A neutral Pd monovacancy (site 3 of 3) in Ca2Pd4AlGe3 (space group P-4m2) (relative to the pure elements, supercell of 30 atoms) was studied in PET-OMat-S (machine-learned potential), where its ΔE_f equals 1.73 eV.

Ti4CoBi2 (space group I4/mcm) was studied in PET-OMat-S (machine-learned potential), where its formation enthalpy equals -0.31 eV/atom.

A slab cut parallel to the (100) plane of WCo2Ni (thickness ≈ 9 Å, indexed as {110} in the underlying tetragonal cell, Ir substituted for the outermost Co) was studied in DFT (PBEsol), where its WF equals 5.17 eV.

A neutral Au monovacancy in Y2Ir3AuSi4 (space group C222) (40 atoms/cell) was studied in TASK, where its density of states within about 0.4 eV of the Fermi energy equals 0.428 states/eV per atom.